Calculated properties

4H-SiC (space group P6₃mc, No. 186), P63mc configuration 1 prior to optimization by PBE (remark: doubtful: it includes the strain energy of another functional's geometry) -> ΔE relative to R3m -0.09 meV per atom